Relaxed structures from a DFT study of interstitial H in amorphous In-Mg-Zn oxide (In:Mg:Zn = 3:1:2)

They can include metastable forms and reference structures, such as a clean host or a free molecule. Learned potentials proposed many of the starting structures, and made any amorphous part.

A periodic cell (HIn36Mg12O90Zn24, charge +1), relaxed in r2SCAN:
163
Lattice="12.78 0 0 0 12.78 0 0 0 12.78" pbc="T T T"
Zn 8.43 3.326 0.319
O 10.408 2.753 0.442
Zn 1.671 4.508 0.351
In 10.896 4.961 0.458
Zn 4.708 9.093 0.56
O 8.629 7.92 0.68
O 9.458 12.562 0.684
Mg 7.685 11.409 0.774
O 3.236 3.441 0.892
O 11.447 6.946 0.986
O 0.718 11.416 0.956
In 4.366 11.997 1.044
Mg 11.496 11.633 1.139
O 8.857 5.043 1.18
In 7.162 6.457 1.332
O 2.406 6.288 1.449
O 0.001 4.62 1.464
Mg 1.638 9.802 1.472
O 3.014 0.597 1.599
In 12.495 2.581 1.722
O 5.55 7.852 1.733
O 5.654 5.024 1.774
O 3.565 10.19 1.771
O 6.272 12.613 1.783
O 11.986 0.647 1.94
Zn 6.483 1.747 1.905
O 8.241 2.433 2.232
In 9.892 1.078 2.33
In 0.469 6.525 2.328
In 9.867 7.557 2.401
O 0.367 8.591 2.363
Mg 1.177 12.649 2.439
O 7.84 10.427 2.522
Zn 3.275 2.759 2.686
In 4.14 6.451 2.701
O 1.411 2.04 3.018
Zn 6.804 8.82 2.988
O 11.222 11.101 2.972
In 9.146 4.153 3.155
O 7.928 7.182 3.227
O 5.189 2.35 3.255
O 10.855 2.854 3.334
O 10.532 5.714 3.336
Zn 6.428 11.56 3.497
O 1.543 10.996 3.643
O 3.431 4.504 3.734
O 3.214 8.025 3.853
In 3.517 10.146 3.941
O 10.354 8.75 3.998
In 12.464 9.837 3.972
In 9.478 10.885 4.011
O 9.645 0.405 4.304
In 5.488 4.209 4.269
O 0.781 5.959 4.315
O 5.617 9.368 4.432
O 4.649 11.98 4.394
O 5.499 6.304 4.502
Zn 5.109 1.113 4.738
O 7.707 4.363 4.683
Zn 11.752 5.495 4.818
Mg 7.413 6.375 4.908
In 1.524 2.018 5.027
Zn 1.705 7.636 4.978
O 7.659 11.449 5.024
In 10.853 1.994 5.237
Zn 2.382 5.061 5.24
Mg 4.527 7.75 5.473
O 3.343 1.315 5.686
O 0.391 8.831 5.709
Zn 8.316 0.35 5.793
O 12.641 1.171 5.783
O 10.429 10.495 5.909
O 6.569 1.272 6.054
In 9.977 8.411 6.099
O 11.382 3.971 6.163
O 2.93 6.657 6.218
O 3.336 9.887 6.208
In 6.519 10.159 6.19
Zn 7.465 3.056 6.271
O 5.228 3.628 6.295
O 11.163 6.649 6.25
O 1.743 3.56 6.414
In 3.647 12.092 6.435
O 8.401 6.949 6.513
O 9.258 2.099 6.553
Zn 1.482 9.923 6.939
In 9.726 5.212 6.959
O 5.615 8.397 7.076
Mg 3.536 2.753 7.186
Mg 12.608 7.623 7.302
O 1.741 11.816 7.341
Zn 0.204 0.253 7.393
O 8.217 9.594 7.38
O 5.43 11.463 7.396
In 0.076 3.912 7.74
O 7.928 4.329 7.734
In 9.812 10.935 7.856
O 8.376 12.617 7.867
In 6.319 0.456 8.04
O 10.979 8.601 8.041
Zn 4.143 9.248 8.029
O 11.203 12.604 8.047
Zn 2.679 6.196 8.057
In 5.716 4.446 8.15
O 0.589 5.975 8.195
O 3.842 0.893 8.296
In 7.292 7.95 8.278
In 9.82 1.342 8.445
O 3.629 4.427 8.462
O 1.036 8.846 8.519
O 6.152 2.494 9.033
O 11.326 2.759 9.022
O 10.197 5.467 8.976
O 6.375 6.162 9.08
O 3.445 7.661 9.145
O 0.771 0.782 9.235
Mg 10.431 7.354 9.42
Zn 12.198 9.441 9.448
In 2.452 12.292 9.392
Mg 8.201 5.43 9.508
O 1.062 3.758 9.64
O 3.755 10.529 9.566
O 10.689 10.706 9.802
Mg 12.069 12.175 9.803
O 8.62 7.447 9.935
Zn 4.564 1.489 9.985
O 6.288 8.889 10.109
O 6.076 0.125 10.204
Zn 10.182 3.869 10.213
Mg 2.963 4.277 10.326
In 0.15 5.75 10.275
In 2.274 9.127 10.342
O 0.831 10.886 10.284
O 9.189 1.369 10.476
In 5.024 7.081 10.483
In 0.002 2.233 10.615
O 11.957 7.668 10.619
In 5.739 10.861 10.582
In 7.303 2.146 10.735
O 8.349 4.071 10.972
O 3.818 2.662 11.194
O 4.471 5.24 11.207
O 11.578 4.585 11.345
O 11.953 0.41 11.464
O 1.79 5.628 11.512
Zn 9.806 10.828 11.469
O 2.759 12.63 11.509
H 7.205 5.841 11.613
In 7.907 8.471 11.598
O 7.961 10.571 11.707
O 3.889 8.3 11.786
O 6.725 6.602 11.98
Zn 0.948 11.859 11.971
Zn 10.243 1.044 12.128
O 1.381 8.789 12.356
Zn 2.536 7.134 12.508
In 2.67 1.64 12.596
O 0.821 2.59 12.559
In 12.116 8.511 12.567
O 5.51 10.768 12.637
O 6.581 2.582 12.704
O 11.011 10.16 12.736
In 5.007 4.055 12.751

A periodic cell (HIn36Mg12O90Zn24, charge +1), relaxed in HSE06:
163
Lattice="12.78 0 0 0 12.78 0 0 0 12.78" pbc="T T T"
Zn 8.447 3.328 0.32
Zn 1.666 4.495 0.334
O 10.434 2.769 0.439
In 10.908 4.976 0.491
Zn 4.701 9.097 0.551
O 8.659 7.883 0.673
O 9.497 12.567 0.715
Mg 7.755 11.412 0.822
O 3.241 3.439 0.878
O 0.732 11.408 0.945
O 11.481 6.957 1.023
In 4.409 11.987 1.131
O 8.87 5.037 1.187
Mg 11.515 11.618 1.169
In 7.173 6.46 1.326
O 2.432 6.293 1.441
Mg 1.652 9.784 1.402
O 0.012 4.613 1.472
O 3.023 0.579 1.551
In 12.517 2.574 1.711
O 5.653 5.05 1.735
O 5.566 7.865 1.725
O 3.561 10.186 1.785
O 6.308 12.604 1.809
O 12.011 0.652 1.94
Zn 6.502 1.75 1.918
O 8.27 2.418 2.223
In 0.514 6.53 2.316
In 9.923 1.074 2.352
In 9.868 7.546 2.418
O 0.447 8.59 2.385
Mg 1.212 12.635 2.42
O 7.873 10.418 2.552
Zn 3.285 2.81 2.686
In 4.167 6.459 2.692
O 1.439 2.051 3.022
Zn 6.814 8.811 2.997
O 11.24 11.104 3.006
In 9.145 4.137 3.15
O 7.93 7.174 3.221
O 5.202 2.37 3.265
O 10.857 2.848 3.345
O 10.505 5.701 3.346
Zn 6.441 11.529 3.532
O 3.457 4.535 3.735
O 1.56 11.035 3.685
O 3.244 8.018 3.861
In 12.514 9.839 3.942
In 3.509 10.136 3.944
O 10.37 8.747 3.995
In 9.497 10.877 4.035
O 9.652 0.41 4.314
In 5.487 4.216 4.304
O 0.78 5.96 4.297
O 5.631 9.399 4.434
O 4.633 11.988 4.367
O 5.523 6.304 4.501
Zn 5.106 1.12 4.744
O 7.707 4.352 4.67
Zn 11.752 5.494 4.809
Mg 7.435 6.366 4.904
In 1.519 1.992 5.027
Zn 1.715 7.629 4.972
O 7.674 11.437 5.049
In 10.841 2.006 5.248
Zn 2.372 5.054 5.234
Mg 4.54 7.74 5.468
O 3.335 1.309 5.684
O 0.39 8.827 5.69
Zn 8.317 0.348 5.807
O 12.626 1.195 5.781
O 10.373 10.476 5.946
O 6.572 1.281 6.063
In 10.005 8.403 6.094
O 11.372 3.978 6.185
O 2.932 6.649 6.215
O 11.172 6.646 6.245
O 3.33 9.891 6.199
In 6.514 10.163 6.208
Zn 7.485 3.055 6.278
O 5.216 3.632 6.308
O 1.729 3.547 6.4
In 3.631 12.088 6.41
O 8.419 6.973 6.502
O 9.271 2.091 6.577
Zn 1.472 9.919 6.922
In 9.732 5.236 6.968
O 5.611 8.399 7.075
Mg 3.525 2.744 7.192
Mg 12.608 7.615 7.307
O 1.728 11.816 7.308
Zn 0.158 0.214 7.359
O 8.165 9.616 7.44
O 5.41 11.492 7.357
In 0.076 3.91 7.739
O 7.92 4.359 7.714
In 9.758 10.937 7.876
O 8.362 12.633 7.885
In 6.312 0.452 8.039
O 10.978 8.579 8.04
Zn 4.118 9.23 8.016
O 11.165 12.589 8.046
Zn 2.684 6.192 8.055
In 5.714 4.434 8.158
O 0.58 5.963 8.206
O 3.807 0.901 8.3
In 7.276 7.954 8.288
In 9.817 1.339 8.47
O 3.632 4.422 8.467
O 1.036 8.842 8.506
O 6.159 2.484 9.037
O 10.176 5.479 8.973
O 11.314 2.759 9.051
O 6.36 6.162 9.075
O 0.728 0.762 9.191
O 3.436 7.66 9.153
Mg 10.415 7.355 9.423
Zn 12.187 9.434 9.435
In 2.412 12.294 9.351
Mg 8.192 5.438 9.498
O 3.72 10.531 9.549
O 1.048 3.746 9.634
O 10.659 10.696 9.798
Mg 12.044 12.16 9.788
O 8.604 7.459 9.938
Zn 4.554 1.467 9.985
O 6.274 8.902 10.129
O 6.048 0.092 10.177
Zn 10.192 3.9 10.232
Mg 2.969 4.273 10.326
In 0.144 5.748 10.274
In 2.257 9.132 10.328
O 0.803 10.871 10.272
O 9.167 1.36 10.492
In 5.017 7.089 10.482
In 0.025 2.196 10.585
O 11.947 7.666 10.61
In 5.67 10.856 10.583
In 7.305 2.172 10.732
O 8.339 4.078 10.954
O 3.845 2.669 11.197
O 4.458 5.26 11.218
O 11.95 0.404 11.443
O 11.544 4.676 11.365
O 2.672 12.7 11.424
O 1.779 5.613 11.497
Zn 9.816 10.8 11.488
H 7.213 5.861 11.605
In 7.898 8.466 11.61
O 3.877 8.304 11.777
O 7.98 10.537 11.787
O 6.727 6.611 11.977
Zn 0.91 11.896 11.952
Zn 10.255 1.052 12.139
O 1.364 8.761 12.329
O 0.825 2.578 12.536
Zn 2.541 7.112 12.483
In 12.103 8.489 12.545
In 2.684 1.646 12.58
O 5.446 10.79 12.62
O 6.589 2.599 12.695
In 5.006 4.062 12.739
O 11.044 10.153 12.749

A periodic cell (HIn36Mg12O90Zn24, charge +1), relaxed in r2SCAN:
163
Lattice="12.78 0 0 0 12.78 0 0 0 12.78" pbc="T T T"
Zn 2.42 7.43 0.024
Zn 8.455 3.339 0.279
Zn 1.673 4.55 0.432
In 10.922 4.954 0.403
O 10.457 2.744 0.453
O 8.611 7.923 0.637
Zn 4.706 9.116 0.568
O 9.452 12.578 0.675
Mg 7.692 11.42 0.766
O 3.235 3.456 0.853
O 11.431 6.95 0.95
O 0.721 11.507 0.962
O 8.891 5.069 1.125
Mg 11.499 11.671 1.136
In 4.376 12.011 1.054
In 7.123 6.45 1.196
O 12.767 4.628 1.477
O 2.351 6.291 1.519
O 3.037 0.639 1.586
Mg 1.593 9.924 1.613
In 12.484 2.583 1.704
O 5.617 5.03 1.693
O 5.525 7.851 1.724
Zn 6.487 1.763 1.837
O 3.567 10.211 1.786
O 6.29 12.62 1.768
O 11.972 0.661 1.985
O 8.239 2.469 2.16
In 9.872 1.107 2.307
In 0.365 6.521 2.392
In 9.831 7.543 2.362
O 0.338 8.59 2.376
O 7.82 10.401 2.495
Mg 1.165 12.703 2.46
Zn 3.293 2.726 2.643
In 4.146 6.44 2.705
O 11.235 11.059 2.946
O 1.413 2.047 3.008
Zn 6.805 8.774 2.978
In 9.176 4.193 3.097
O 5.205 2.331 3.209
O 7.905 7.11 3.154
O 10.845 2.874 3.327
O 10.597 5.739 3.303
Zn 6.443 11.528 3.492
O 1.543 10.963 3.592
O 3.442 4.474 3.715
O 3.23 8.025 3.855
O 10.289 8.73 3.981
In 12.438 9.824 4.013
In 3.543 10.135 3.957
In 9.481 10.864 3.968
In 5.513 4.183 4.218
O 9.656 0.379 4.253
O 0.775 5.957 4.359
O 5.647 9.33 4.449
O 4.673 11.96 4.376
O 5.518 6.275 4.473
O 7.721 4.335 4.595
Zn 5.155 1.093 4.695
Zn 11.731 5.481 4.855
Mg 7.438 6.332 4.866
In 1.56 2.032 5.02
Zn 1.733 7.63 4.998
O 7.683 11.393 5.017
In 10.892 1.98 5.203
Zn 2.398 5.053 5.223
Mg 4.571 7.724 5.46
O 3.389 1.309 5.643
O 12.678 1.145 5.735
O 0.42 8.833 5.723
Zn 8.373 0.284 5.774
O 10.456 10.484 5.877
O 6.622 1.224 6.003
Zn 7.574 2.999 6.145
In 9.946 8.41 6.093
O 5.33 3.585 6.231
O 11.39 3.97 6.173
O 2.991 6.639 6.191
O 3.355 9.903 6.217
In 6.561 10.11 6.212
O 11.153 6.676 6.252
O 1.782 3.554 6.42
In 3.689 12.1 6.446
O 9.313 1.999 6.513
O 8.381 6.912 6.509
Zn 1.501 9.943 6.952
Mg 3.643 2.75 7.102
In 9.752 5.257 7.084
O 5.634 8.352 7.089
Mg 12.606 7.634 7.31
O 1.759 11.845 7.327
Zn 0.227 0.299 7.393
O 8.254 9.522 7.399
O 5.473 11.447 7.392
O 8.038 4.216 7.635
In 0.09 3.953 7.723
In 9.864 10.899 7.848
O 8.424 12.565 7.846
In 6.396 0.435 8
Zn 2.773 6.174 8.03
O 10.974 8.648 8.043
Zn 4.171 9.231 8.034
O 11.243 12.595 8.037
In 5.923 4.388 8.07
O 0.712 5.998 8.141
O 3.866 0.896 8.27
In 7.308 7.835 8.28
In 9.848 1.324 8.436
O 3.786 4.391 8.353
O 1.035 8.873 8.53
O 10.675 5.563 8.945
O 6.227 2.447 9.02
O 11.318 2.785 9.008
O 3.443 7.662 9.15
O 0.783 0.86 9.233
O 6.335 6.093 9.152
Mg 10.424 7.427 9.449
In 2.44 12.323 9.373
Zn 12.21 9.482 9.46
O 3.749 10.542 9.545
O 1.105 3.82 9.658
O 10.707 10.735 9.816
Mg 12.08 12.225 9.815
Zn 4.638 1.391 9.97
O 8.628 7.418 10.005
Mg 3.054 3.988 10.069
Zn 10.163 4.036 10.072
O 6.253 8.879 10.064
O 6.13 0.086 10.18
In 0.079 5.79 10.172
In 2.27 9.152 10.34
O 0.847 10.94 10.262
O 9.195 1.216 10.457
Mg 7.738 5.7 10.508
In 4.961 7.083 10.539
In 12.734 2.316 10.634
O 11.975 7.722 10.635
In 5.722 10.849 10.556
In 7.354 2.056 10.732
O 8.459 3.963 11.009
O 3.92 2.613 11.163
O 4.03 5.309 11.241
O 11.638 4.526 11.315
H 2.629 5.711 11.405
O 11.98 0.463 11.471
Zn 9.777 10.839 11.454
O 2.793 12.651 11.488
In 7.784 8.501 11.618
O 1.637 5.889 11.656
O 7.932 10.589 11.694
O 3.808 8.328 11.811
O 6.641 6.585 11.891
Zn 0.988 11.844 11.97
Zn 10.254 1.05 12.114
O 1.335 8.978 12.393
In 2.672 1.654 12.566
O 0.848 2.643 12.553
O 6.56 2.628 12.642
In 12.092 8.556 12.591
O 5.481 10.773 12.614
In 4.97 4.096 12.669
O 11 10.212 12.728

A periodic cell (HIn36Mg12O90Zn24, charge +1), relaxed in HSE06:
163
Lattice="12.78 0 0 0 12.78 0 0 0 12.78" pbc="T T T"
Zn 8.464 3.346 0.272
Zn 1.67 4.537 0.414
In 10.931 4.968 0.43
O 10.48 2.76 0.454
O 8.634 7.894 0.633
Zn 4.701 9.125 0.555
O 9.489 12.582 0.702
O 3.239 3.451 0.838
Mg 7.757 11.423 0.813
O 0.727 11.502 0.948
O 11.458 6.955 0.985
O 8.9 5.064 1.129
In 4.416 12.005 1.129
In 7.131 6.458 1.186
Mg 11.511 11.653 1.168
O 3.048 0.624 1.543
O 12.777 4.621 1.485
O 2.373 6.293 1.508
O 5.612 5.058 1.645
Mg 1.611 9.932 1.595
In 12.496 2.578 1.689
O 5.537 7.864 1.714
O 3.581 10.211 1.804
O 6.322 12.61 1.793
Zn 6.504 1.765 1.851
O 11.992 0.665 1.978
O 8.266 2.452 2.146
In 9.899 1.101 2.327
In 0.412 6.523 2.378
In 9.828 7.529 2.379
O 0.393 8.585 2.381
Mg 1.189 12.698 2.435
O 7.851 10.397 2.527
Zn 3.302 2.762 2.64
In 4.171 6.447 2.694
O 1.435 2.047 3.011
Zn 6.812 8.768 2.983
O 11.251 11.069 2.987
In 9.168 4.172 3.088
O 7.902 7.107 3.148
O 5.213 2.347 3.219
O 10.843 2.865 3.336
O 10.554 5.723 3.321
Zn 6.458 11.505 3.526
O 1.559 10.966 3.584
O 3.461 4.5 3.711
O 3.255 8.019 3.86
O 10.307 8.725 3.981
In 12.474 9.811 3.981
In 3.546 10.127 3.964
In 9.498 10.857 3.997
O 9.661 0.386 4.264
In 5.505 4.187 4.254
O 0.769 5.964 4.342
O 4.663 11.966 4.363
O 5.534 6.273 4.47
O 5.66 9.352 4.455
O 7.71 4.319 4.575
Zn 5.15 1.1 4.707
Zn 11.724 5.49 4.848
Mg 7.456 6.32 4.859
In 1.553 2.012 5.02
Zn 1.744 7.626 4.995
O 7.697 11.384 5.042
In 10.88 1.996 5.214
Zn 2.388 5.05 5.214
Mg 4.583 7.714 5.455
O 3.376 1.302 5.645
O 12.662 1.17 5.734
O 0.419 8.832 5.705
Zn 8.377 0.285 5.787
O 10.405 10.467 5.913
O 6.626 1.231 6.013
Zn 7.587 2.999 6.148
In 9.962 8.405 6.095
O 5.31 3.585 6.245
O 11.383 3.981 6.19
O 2.991 6.633 6.189
O 3.35 9.912 6.211
In 6.559 10.113 6.228
O 11.154 6.677 6.256
O 1.765 3.547 6.403
In 3.68 12.1 6.44
O 9.326 1.998 6.539
O 8.393 6.933 6.497
Zn 1.494 9.938 6.943
Mg 3.628 2.743 7.108
In 9.749 5.274 7.093
O 5.633 8.356 7.087
Mg 12.601 7.632 7.316
O 1.748 11.842 7.301
Zn 0.188 0.264 7.364
O 8.22 9.53 7.437
O 5.464 11.472 7.363
O 8.015 4.253 7.599
In 0.086 3.956 7.721
In 9.821 10.892 7.87
O 8.417 12.576 7.865
In 6.399 0.431 8.001
Zn 2.773 6.176 8.03
O 10.971 8.635 8.049
Zn 4.156 9.219 8.027
O 11.212 12.575 8.037
In 5.915 4.381 8.076
O 0.699 5.99 8.157
O 3.831 0.897 8.273
In 7.3 7.838 8.282
O 3.783 4.386 8.355
In 9.853 1.316 8.456
O 1.035 8.868 8.523
O 10.648 5.564 8.946
O 6.232 2.44 9.018
O 11.315 2.782 9.029
O 6.328 6.096 9.145
O 0.746 0.841 9.195
O 3.441 7.663 9.157
In 2.402 12.322 9.342
Mg 10.415 7.421 9.452
Zn 12.202 9.473 9.46
O 3.721 10.546 9.533
O 1.098 3.808 9.648
O 10.68 10.725 9.819
Mg 12.059 12.207 9.8
Zn 4.626 1.374 9.963
O 8.617 7.435 10.002
Mg 3.055 3.984 10.067
Zn 10.173 4.043 10.097
O 6.247 8.899 10.078
O 6.114 0.066 10.156
In 0.073 5.789 10.176
In 2.261 9.159 10.331
O 0.822 10.926 10.251
O 9.184 1.244 10.47
Mg 7.731 5.718 10.504
In 4.963 7.092 10.538
In 12.76 2.282 10.601
O 11.964 7.714 10.638
In 5.673 10.851 10.557
In 7.349 2.081 10.726
O 8.443 3.979 11
O 3.932 2.618 11.158
O 4.046 5.309 11.23
O 11.622 4.589 11.336
O 11.98 0.458 11.448
H 2.641 5.699 11.387
O 2.715 12.711 11.414
Zn 9.787 10.812 11.48
O 1.654 5.863 11.633
In 7.784 8.501 11.626
O 3.805 8.328 11.801
O 7.946 10.564 11.768
O 6.645 6.615 11.883
Zn 0.947 11.893 11.949
Zn 10.268 1.058 12.125
O 1.325 8.952 12.369
O 0.851 2.63 12.53
In 2.684 1.658 12.552
O 6.562 2.636 12.632
In 12.09 8.541 12.587
O 5.418 10.8 12.591
In 4.967 4.095 12.656
Zn 2.42 7.414 12.775
O 11.019 10.198 12.753

A periodic cell (HIn36Mg12O90Zn24, charge -1), relaxed in r2SCAN:
163
Lattice="12.78 0 0 0 12.78 0 0 0 12.78" pbc="T T T"
O 6.411 2.748 0.026
Zn 8.367 3.336 0.311
Zn 1.605 4.492 0.281
In 10.915 4.863 0.425
O 10.436 2.657 0.513
Zn 4.711 9.113 0.551
O 8.712 7.908 0.65
Mg 7.71 11.514 0.745
O 9.623 12.464 0.688
O 3.183 3.483 0.885
O 11.483 6.867 0.988
O 0.794 11.396 0.956
In 4.377 12.011 1.04
O 8.89 5.045 1.163
In 7.16 6.491 1.223
Mg 11.561 11.608 1.155
Mg 1.665 9.714 1.322
O 2.445 6.329 1.415
O 0.007 4.582 1.479
O 3.034 0.627 1.569
In 12.54 2.533 1.705
O 5.567 7.913 1.733
Zn 6.423 1.806 1.83
O 5.635 5.113 1.797
O 3.548 10.207 1.765
O 6.265 12.639 1.806
O 12.068 0.607 2.002
O 8.232 2.413 2.2
In 9.924 1.094 2.259
In 0.522 6.508 2.3
In 9.873 7.509 2.39
O 0.445 8.581 2.384
Mg 1.232 12.629 2.446
O 7.854 10.455 2.486
Zn 3.281 2.803 2.674
In 4.166 6.494 2.693
O 1.452 2.052 3.035
Zn 6.834 8.835 2.982
O 11.278 11.049 2.972
In 9.142 4.13 3.119
O 7.913 7.174 3.182
O 5.177 2.376 3.26
O 10.873 2.853 3.293
O 10.488 5.705 3.382
Zn 6.447 11.56 3.497
O 3.434 4.537 3.732
O 1.575 11.077 3.769
O 3.231 8.039 3.866
In 3.521 10.154 3.933
O 10.347 8.725 3.981
In 12.54 9.836 3.969
In 9.508 10.867 3.968
O 9.671 0.367 4.22
In 5.475 4.228 4.294
O 0.773 5.971 4.309
O 5.64 9.373 4.44
O 4.657 11.983 4.379
O 5.517 6.317 4.524
O 7.679 4.34 4.613
Zn 5.134 1.116 4.717
Zn 11.736 5.504 4.828
Mg 7.445 6.351 4.872
In 1.578 1.998 5.038
Zn 1.719 7.63 4.987
O 7.682 11.405 5.018
In 10.901 1.979 5.163
Zn 2.376 5.072 5.234
Mg 4.548 7.755 5.479
O 3.393 1.319 5.699
O 0.411 8.831 5.721
Zn 8.355 0.298 5.751
O 12.675 1.191 5.793
O 10.399 10.485 5.9
O 6.604 1.247 6.025
O 11.368 3.975 6.115
In 9.975 8.402 6.077
Zn 7.536 3.015 6.163
O 2.957 6.657 6.213
O 3.357 9.871 6.219
In 6.549 10.128 6.215
O 5.264 3.62 6.323
O 11.165 6.659 6.274
O 9.296 2 6.441
O 1.79 3.563 6.406
In 3.675 12.087 6.422
O 8.404 6.919 6.513
Zn 1.502 9.934 6.95
In 9.751 5.224 7.085
O 5.637 8.36 7.091
Mg 3.578 2.792 7.212
Mg 12.613 7.625 7.317
O 1.775 11.831 7.336
Zn 0.228 0.257 7.399
O 8.224 9.536 7.41
O 5.456 11.475 7.37
O 8.01 4.212 7.63
In 0.08 3.912 7.679
In 9.821 10.887 7.876
O 8.408 12.589 7.864
In 6.363 0.463 8.031
O 10.957 8.632 8.038
Zn 4.15 9.214 8.028
O 11.243 12.536 8.023
O 0.663 5.972 8.133
Zn 2.737 6.167 8.055
In 5.903 4.359 8.185
O 3.853 0.953 8.305
In 9.892 1.33 8.336
In 7.32 7.84 8.277
O 3.755 4.44 8.519
O 1.01 8.867 8.521
O 11.393 2.768 8.857
O 10.554 5.468 9.006
O 6.296 2.445 9.147
O 3.446 7.665 9.149
O 0.765 0.785 9.24
O 6.374 6.106 9.176
Mg 10.392 7.367 9.4
In 2.472 12.338 9.39
Zn 12.18 9.446 9.473
O 3.714 10.535 9.522
O 1.071 3.752 9.59
O 10.682 10.711 9.843
Mg 12.075 12.175 9.808
Zn 4.612 1.582 9.972
O 8.627 7.452 10.007
O 6.289 8.929 10.04
O 5.994 0.061 10.128
Zn 10.049 3.811 10.094
In 12.738 5.667 10.158
O 9.422 1.593 10.337
Mg 2.894 4.347 10.318
In 2.242 9.137 10.338
O 0.84 10.903 10.3
In 5.031 7.153 10.525
In 5.649 10.85 10.542
In 12.723 2.28 10.586
Mg 7.766 5.718 10.56
O 11.912 7.649 10.585
In 7.377 1.884 10.907
O 8.354 3.965 11.118
O 3.816 2.764 11.155
O 11.538 4.357 11.312
O 4.147 5.503 11.435
O 11.985 0.409 11.473
O 1.549 5.635 11.49
O 2.78 12.661 11.5
In 7.84 8.539 11.642
Zn 9.854 10.807 11.557
O 7.997 10.599 11.736
O 3.857 8.411 11.762
O 6.715 6.703 11.922
Zn 0.936 11.933 11.973
Zn 10.221 1.022 12.074
H 7.819 0.756 12.236
O 1.365 8.709 12.32
Zn 2.618 7.01 12.379
O 0.83 2.562 12.531
In 12.11 8.412 12.53
In 2.714 1.684 12.56
O 5.503 10.79 12.61
O 11.122 10.124 12.741
In 4.94 4.192 12.768

A periodic cell (HIn36Mg12O90Zn24, charge -1), relaxed in HSE06:
163
Lattice="12.78 0 0 0 12.78 0 0 0 12.78" pbc="T T T"
O 6.397 2.749 0.036
Zn 8.356 3.337 0.322
Zn 1.588 4.465 0.253
In 10.918 4.87 0.442
O 10.461 2.671 0.529
Zn 4.696 9.115 0.54
O 8.721 7.882 0.652
O 9.641 12.481 0.712
Mg 7.781 11.505 0.803
O 3.176 3.476 0.869
O 0.79 11.389 0.943
O 11.5 6.871 1.008
In 4.413 11.998 1.101
O 8.898 5.038 1.167
In 7.161 6.495 1.215
Mg 11.564 11.597 1.181
Mg 1.668 9.714 1.304
O 2.462 6.341 1.421
O 3.039 0.603 1.526
O 0.011 4.574 1.476
In 12.551 2.527 1.693
O 5.574 7.926 1.726
Zn 6.433 1.806 1.844
O 5.626 5.14 1.762
O 3.549 10.205 1.779
O 6.294 12.623 1.821
O 12.086 0.61 2.005
O 8.25 2.404 2.203
In 9.945 1.099 2.275
In 0.547 6.505 2.287
In 9.865 7.497 2.402
O 0.487 8.573 2.393
Mg 1.25 12.618 2.423
O 7.882 10.446 2.522
Zn 3.285 2.849 2.672
In 4.185 6.505 2.689
O 1.472 2.062 3.038
Zn 6.842 8.823 2.989
O 11.29 11.045 3.003
In 9.14 4.122 3.114
O 7.908 7.159 3.175
O 5.18 2.392 3.272
O 10.871 2.852 3.303
O 10.465 5.698 3.39
Zn 6.458 11.534 3.528
O 3.454 4.564 3.734
O 1.59 11.08 3.764
O 3.256 8.039 3.875
In 12.578 9.833 3.944
In 3.524 10.148 3.939
O 10.335 8.719 3.982
In 9.523 10.859 3.995
O 9.682 0.37 4.226
In 5.471 4.235 4.322
O 0.769 5.973 4.291
O 5.657 9.4 4.444
O 4.648 11.988 4.372
O 5.533 6.317 4.527
O 7.674 4.332 4.595
Zn 5.128 1.126 4.731
Zn 11.731 5.504 4.823
Mg 7.46 6.343 4.87
In 1.576 1.979 5.035
Zn 1.726 7.625 4.978
O 7.695 11.399 5.043
In 10.899 1.992 5.167
Zn 2.365 5.068 5.228
Mg 4.558 7.747 5.478
O 3.381 1.308 5.704
O 0.41 8.831 5.704
Zn 8.36 0.303 5.757
O 12.668 1.204 5.783
O 10.36 10.463 5.931
O 6.608 1.253 6.038
O 11.363 3.983 6.126
In 9.994 8.392 6.078
Zn 7.548 3.016 6.16
O 2.953 6.651 6.212
O 3.357 9.879 6.215
In 6.548 10.133 6.231
O 5.251 3.622 6.33
O 11.167 6.655 6.275
O 1.778 3.551 6.392
In 3.671 12.083 6.418
O 9.312 2.002 6.451
O 8.415 6.942 6.508
Zn 1.497 9.926 6.941
In 9.75 5.237 7.091
O 5.638 8.364 7.089
Mg 3.571 2.784 7.215
Mg 12.609 7.616 7.324
O 5.451 11.497 7.35
O 1.77 11.827 7.313
Zn 0.201 0.227 7.37
O 8.187 9.556 7.458
O 7.99 4.247 7.595
In 0.083 3.911 7.678
In 9.783 10.888 7.89
O 8.413 12.607 7.878
In 6.376 0.456 8.035
O 10.955 8.608 8.046
Zn 4.136 9.198 8.021
O 11.222 12.519 8.015
O 0.648 5.959 8.148
Zn 2.737 6.166 8.055
In 5.899 4.36 8.184
O 3.827 0.95 8.311
In 9.915 1.333 8.333
In 7.313 7.848 8.286
O 3.757 4.435 8.514
O 1.01 8.857 8.514
O 11.421 2.769 8.845
O 10.517 5.461 9.008
O 6.298 2.442 9.142
O 0.738 0.763 9.207
O 6.367 6.113 9.17
O 3.443 7.663 9.155
Mg 10.382 7.353 9.409
In 2.443 12.338 9.361
Zn 12.169 9.434 9.468
O 3.683 10.535 9.51
O 1.073 3.744 9.591
O 10.66 10.707 9.836
Mg 12.059 12.163 9.793
Zn 4.614 1.561 9.969
O 8.616 7.47 10.011
O 5.997 0.045 10.116
Zn 10.054 3.811 10.114
O 6.274 8.946 10.059
In 12.743 5.658 10.167
O 9.438 1.664 10.31
Mg 2.909 4.332 10.313
In 2.23 9.135 10.329
O 0.81 10.88 10.288
In 5.027 7.156 10.527
In 5.592 10.853 10.536
In 12.745 2.253 10.552
Mg 7.754 5.738 10.561
O 11.903 7.634 10.592
In 7.393 1.942 10.885
O 8.329 3.987 11.124
O 3.821 2.751 11.155
O 11.523 4.403 11.326
O 11.963 0.417 11.44
O 4.171 5.487 11.414
O 2.711 12.698 11.438
O 1.561 5.623 11.477
Zn 9.868 10.788 11.566
In 7.833 8.542 11.652
O 3.838 8.397 11.756
O 8.019 10.576 11.816
O 6.712 6.728 11.92
Zn 0.912 11.937 11.955
Zn 10.22 1.055 12.079
H 7.907 0.858 12.218
O 1.351 8.7 12.305
Zn 2.608 7 12.378
In 2.716 1.676 12.545
O 0.827 2.543 12.511
In 12.103 8.401 12.527
O 5.436 10.801 12.582
In 4.93 4.186 12.765
O 11.133 10.111 12.761
